Within r²SCAN+SOC, a Nb substitutional on Hf in HfIrCu4 [F-43m] (1 out of 4) is found to have a substitution energy of 0.7 eV. Within optPBE-vdW, CoSi4 [P3121] (remark: doubtful: the average over energy may be far from the value at the Fermi level itself, and can even change the other way) is found to have a density of states within about 0.4 eV of the Fermi level of 0.234 states/eV per atom. The (001) facet of Hf2TiO6 [P42/mnm] (slab thickness = 18.7 Å) was studied in HISS, where its calculated band gap equals 4.8 eV. Within DD-r²SCANH, Se substituting for C in Mg2C [Fm-3m] (1 in 16) (remark: doubtful: the moment doesn't fit the electron count, so bands are partly filled on this k-mesh) is found to have a calculated widest gap near the Fermi level of 0.584 eV, a calculated gap between filled and empty levels of 0.000 eV, a net spin moment of the cell of 1 μB and a largest spin moment on one atom of 0.009 μB. A Si substitutional on C (next to 3 Nb and 3 Zr) in ZrNb3C4 [R-3m] (1 out of 16) was studied in r2SCAN, where its lattice constant a equals 3.236 Å, its lattice constant c equals 31.77 Å, its mean distance from the doped site to its 6 nearest neighbours equals 2.451 Å and its change in volume per atom equals 3.018 %. An Ag substitutional on Pd (4-fold site) in Sr2PtPd3Si4 [C222] (1 out of 9) was studied in GAM (remark: doubtful: it includes the strain energy of another functional's geometry), where its substitution energy equals 1.6 eV. AuAlSe2 [C2/m] was studied in PBEsol, where its volume equals 23 Å³ per atom. A neutral Y-on-Pd antisite (next to 8 Pd and 4 Y) in YPd6Al [P4/mmm] (32-atom supercell) was studied in r2SCAN, where its mean outward shift of the defect site's first shell of neighbours equals 0.049 Å and its largest shift of a host atom equals 0.198 Å. Within HSE06, a neutral S-on-Sb antisite (site 2 of 2) in a sheet of Sb2S3 (30-atom cell) is found to have a calculated widest gap near the Fermi level of 0.659 eV. Within r²SCAN+rVV10, a neutral Mo monovacancy in a sheet of MnTeMoO6 (36-atom supercell) (remark: doubtful) is found to have an ionization energy of 5.8 eV. Within r2SCAN, a neutral O interstitial defect in PtNi6Sn [P-6m2] (24-atom supercell) is found to have a largest shift of a host atom of 0.401 Å. The (100) facet of V3C [Pnma] (slab thickness = 8.2 Å) was studied in SOGGA, where its density of states within about 0.2 eV of the Fermi level equals 0.940 states/eV per atom. The (100) facet of SbTeSe [C2/m] (slab thickness = 6.3 Å) was studied in HSE12s (remark: doubtful: it includes the strain energy of another functional's geometry), where its surface energy equals 0.2 J/m². Within r2SCAN, a neutral Bi-on-Se antisite (site 5 of 6) in KP2BiSe6 [P21] (40-atom supercell) (remark: doubtful) is found to have a calculated widest gap near the Fermi level of 0.815 eV. Within HSE06, the (10-11) surface of HfV6Sn6 [P6/mmm] (8.3 Å film) is found to have a density of states within about 0.2 eV of the Fermi level of 0.367 states/eV per atom. Within PBEsol+DMFT, a neutral H interstitial defect in Ti2Fe3Sb2 [R3m] (28-atom supercell) is found to have a largest lasting moment of a d shell in the paramagnet of 0.476 μB and a largest instantaneous moment of a d shell of 1.639 μB. W2RhCo [I4/mmm] was studied in r2SCAN, where its lattice constant a equals 3.795 Å and its lattice constant c equals 7.660 Å. Within EAM (force field), Ti3AgAl4 [P2/m] is found to have a shear modulus (Hill average) of 21.62 GPa, a Young's modulus (Hill average) of 58.59 GPa and a Poisson's ratio (Hill average) of 0.355. The (010) facet of MnFe2Co8Ni [Cmm2] (slab thickness = 10.5 Å) was studied in PBEsol, where its magnetic moment equals 1.8 μB per atom. The (001) facet of MgV2O6 (magnesium metavanadate) [C2/c] (slab thickness = 10.8 Å) was studied in r²SCAN+rVV10, where its ionization energy equals 8.6 eV. Within HSEsol, a neutral Ni-on-Cu antisite in Rh3Ni3Cu2Al8 [P4/mmm] (32-atom supercell) is found to have a density of states within about 0.4 eV of the Fermi level of 0.288 states/eV per atom. Within r2SCAN, Mg2Cd2S3Te [R3m] is found to have a volume of 27 Å³ per atom. Within PBEsol, MnCr3Pt12 [Im-3m] is found to have a formation energy of -0.3 eV per atom. Within HSE06, a Mo substitutional on Te in α-tellurium(IV) oxide (12.5% Mo-doped) is found to have a lattice constant a of 4.953 Å, a lattice constant c of 7.210 Å, a mean distance from the doped site to its 4 nearest neighbours of 1.974 Å and a change in volume per atom of -4.114 %.